HfCoSi2 [Cmcm], (001) surface, 3.9 Å film by r²SCAN (remark: doubtful) → DOS near EF (about ±0.2 eV) 0.764 states/eV per atom
AlNZr₃, slab cut parallel to the (110) plane, about 10 Å thick by GGA-PBEsol → DOS near EF (about ±0.2 eV) 0.891 states/eV per atom
(110) tetragonal C₃HfNbTi surface [I4mm], 8.9 Å film by r²SCAN → DOS near EF (about ±0.2 eV) 0.221 states/eV per atom
(100) tetragonal AgCo₂Cu surface [I4/mmm], 7.1 Å film by vdW-DF → DOS near EF (about ±0.2 eV) 1.244 states/eV per atom, spin polarization near the Fermi level -78.58 %, max. atomic spin moment ms 1.852 Bohr magnetons
monoclinic Mo₃Ta₅ [C2/m] by r²SCAN+SOC → DOS near EF (about ±0.2 eV) 0.777 states/eV per atom
YPt2Ge [Pnma], (001) surface, 8.3 Å film by r²SCAN (remark: doubtful) → DOS near EF (about ±0.2 eV) 0.375 states/eV per atom
monoclinic Ag₄Cu₃ [C2/m] by SCAN+rVV10 → DOS near EF (about ±0.2 eV) 0.270 states/eV per atom
(100) monoclinic Cu₄Ni₃ surface [C2/m], 4.1 Å film by BEEF-vdW → DOS near EF (about ±0.2 eV) 1.141 states/eV per atom, spin polarization near the Fermi level -47.74 %, max. atomic spin moment ms 0.365 Bohr magnetons
(110) tetragonal CrMo₃ surface [P4/mmm], 6.5 Å film by GGA-PBEsol (remark: doubtful) → DOS near EF (about ±0.2 eV) 0.905 states/eV per atom
Zr2NiCu [P21/m] by vdW-DF3-opt2 → DOS near EF (about ±0.2 eV) 0.864 states/eV per atom
NpTe [Pm-3m] by HSE → DOS near EF (about ±0.2 eV) 1.344 states/eV per atom, spin polarization near the Fermi level 91.65 %, max. atomic spin moment ms 4.176 Bohr magnetons
(101̄0) hexagonal CrPPd surface [P6̄2m], 10.9 Å film by HSE → DOS near EF (about ±0.2 eV) 0.213 states/eV per atom, spin polarization near the Fermi level 13.53 %, max. atomic spin moment ms 3.570 Bohr magnetons
ZrTi2Mn [P4/mmm], (110) surface, 6.4 Å film by HSEsol → DOS near EF (about ±0.2 eV) 0.827 states/eV per atom
(101̄0) hexagonal CoGeNi surface [P6̄2m], 22.8 Å film by r²SCAN → DOS near EF (about ±0.2 eV) 0.663 states/eV per atom, spin polarization near the Fermi level -42.63 %, max. atomic spin moment ms 1.697 Bohr magnetons
(110) triclinic Hf₂Sc₈Zr surface [P1̄], 8.6 Å film by HISS → DOS near EF (about ±0.2 eV) 1.036 states/eV per atom
Ta2CrSe6 [C2/m], sheet, 2 layers by HSE → DOS near EF (about ±0.2 eV) 0.227 states/eV per atom, spin polarization near the Fermi level -45.94 %, max. atomic spin moment ms 3.029 Bohr magnetons